Calculated properties

[HSE06] Bi4Pt2Rh (space group C2/m, No. 12): density of states within about 0.2 eV of the Fermi energy = 0.393 states/eV per atom
[PBEsol] Pd7SiAl8 (space group Fd-3m, No. 227), far pair: density of states within about 0.4 eV of the Fermi energy = 0.275 states/eV per atom
[PBEsol] Zr3HfP4 (space group Pm-3m, No. 221), neutral interstitial C, 32-atom cell: density of states within about 0.4 eV of the Fermi energy = 0.422 states/eV per atom
[r2SCAN] Al2RuHf6 (space group P-62m, No. 189), neutral antisite Ru on the Al sublattice, 27-atom cell: mean outward relaxation of the nearest neighbours around the defect = -0.033 angstrom, maximum atomic displacement in the host lattice = 0.159 angstrom
[PET-OMat-S (machine-learned potential)] Ti3NSe (space group Cmcm, No. 63), Br replacing Se, 1 in 6: substitutional energy = 2.0 eV
[SevenNet-l3i5 (machine-learned potential)] ScBiRu2O6 (space group R3), neutral O vacancy (3-fold site), 30-atom cell, from the pure elements: formation energy = 3.9 eV
[LDA] Al3GaSb4 (space group Pm, No. 6), neutral vacant Ga site, 32-atom cell: computed widest band gap in the vicinity of the Fermi level = 0.610 eV, computed energy of the lowest unoccupied state relative to the highest occupied state = 0.000 eV
[WC] CuCsSe4 (space group P212121, No. 19), neutral vacant Se site (next to 1 Cu and 1 Se), 48-atom cell, from the pure elements (remark: doubtful: it includes the strain energy of another functional's geometry): formation energy = 1.0 eV
[r2SCAN] Y5Ge3C (space group P63/mcm), Si substituting for Ge, 1 in 12: density of states within about 0.4 eV of the Fermi energy = 0.486 states/eV per atom
[HSE06] Ni2AuGa (space group Pmma), (001) surface, 12.3 Å film: work function = 4.8 eV
[optB88-vdW] Hf5Si3 (space group P63/mcm, No. 193), vanadium replacing Si, 1 in 12: density of states within about 0.4 eV of the Fermi energy = 0.578 states/eV per atom
[PBEsol] Gd2O3, thin (11-20)-oriented layer, about 7 Å thick, with Sc for the outermost Gd: E_vac − E_VBM = 5.0 eV
[HSE12s] (10-10) MoTiSi surface (space group P-62m, No. 189), 5.9 Å film: work function = 4.1 eV
[r2SCAN+D3(BJ)] SiSe2 (space group P21/c), Ag substituting for Si (site 1 of 2), 12.5% Ag: computed widest band gap in the vicinity of the Fermi level = 1.619 eV, computed energy of the lowest unoccupied state relative to the highest occupied state = 0.000 eV [measured: undoped SiSe2 (phase not stated): band gap 2.4 eV]
[r2SCAN] red lead (Pb3O4), As replacing O (site 2 of 2), 1 in 16: total spin magnetic moment of the cell = 0.999 Bohr magnetons, largest on-site spin moment = 0.325 Bohr magnetons
[mBEEF] Nb3ReSe8 (space group Cm): density of states within about 0.4 eV of the Fermi energy = 0.421 states/eV per atom, largest on-site spin moment = 0.000 Bohr magnetons
[HSE12] (110) Ga3PAs2 surface (space group Cmc21, No. 36), 11.6 Å film: conduction band minimum below the vacuum level = 3.5 eV
[HSE06] (100) Cu2Ag7 surface (space group P-1, No. 2), 9.6 Å film (remark: doubtful: a label or description may not fit the structure that was computed): work function = 4.0 eV
[PET-OMat-S (machine-learned potential)] SnAu2BaS4 (space group I222, No. 23): V/N = 28 Å3/atom
[PBEsol] Si3CN4 (space group Pm, No. 6): V/N = 11 Å3/atom
[PET-MAD-S 1.6 (machine-learned potential)] Zr2Cu2Ga3 (space group P21/m), neutral H interstitial, 28-atom cell, from the pure elements: formation energy = 0.2 eV
[HSE06] In5P2AsSb2 (space group Cm, No. 8): computed widest band gap in the vicinity of the Fermi level = 0.234 eV, computed energy of the lowest unoccupied state relative to the highest occupied state = 0.234 eV
[r2SCAN] Zn2RhLa6 (space group P-62m, No. 189), neutral Zn self-interstitial, 27-atom cell, from the pure elements: formation energy = -0.6 eV
[r2SCAN] FeRuMg2O6 (space group R3, No. 146), neutral vacant Mg site (site 1 of 2), 40-atom cell (remark: doubtful: the moment doesn't fit the electron count, so bands are partly filled on this k-mesh): total spin magnetic moment of the cell = 15.54 Bohr magnetons, largest on-site spin moment = 3.818 Bohr magnetons
[r2SCAN] L10 FeNi (space group P4/mmm, No. 123), Sn replacing Ni, 25% Sn: density of states within about 0.4 eV of the Fermi energy = 0.599 states/eV per atom, spin polarization near EF = -44.18 %, total spin magnetic moment of the cell = 12.86 Bohr magnetons, largest on-site spin moment = 2.885 Bohr magnetons
[MACE-MPA-0 (machine-learned potential)] Cd3ZnMg2SeSTe4 (space group Cm, No. 8): polycrystalline transverse sound velocity = 1.754 km/s, Debye temperature (elastic) = 185.0 K
[HSE06] TaTiHf2N (space group P4/mmm, No. 123), neutral vacant Hf site, 40-atom cell, from the pure elements (remark: doubtful: it includes the strain energy of another functional's geometry): formation energy = 4.9 eV
[rVV10] HfTaS3Se (space group Pm), sheet, 2 layers: density of states within about 0.2 eV of the Fermi energy = 0.405 states/eV per atom
[r2SCAN] AlYGe (space group I4/mmm, No. 139), neutral antisite Ge on the Al sublattice, 30-atom cell: mean outward relaxation of the nearest neighbours around the defect = 0.010 angstrom, maximum atomic displacement in the host lattice = 0.090 angstrom
[r2SCAN-L] Ge2C (space group I41/amd), neutral Ge interstitial, 30-atom cell: density of states within about 0.4 eV of the Fermi energy = 0.138 states/eV per atom
[HISS] (100) ZnNa2PH surface (space group P21/m, No. 11), 12.0 Å film: computed band-gap energy = 1.8 eV
[HSE06] NiFr2H4 (space group I4/mmm, No. 139): electron effective mass = 0.53 m_e